First-principles data

formula & system & theory & ⟨d(H–C)⟩ (defect H, 2 neighbors, 96-site cell, 1 k-point) [angstrom] & total magnetic moment (spin contribution) [Bohr magnetons] \\
\hline
cubic diamond (carbon) & complex of substitutional germanium and interstitial hydrogen, defect charge +1, C1 point symmetry & r2SCAN meta-GGA & 1.136 & 0 \\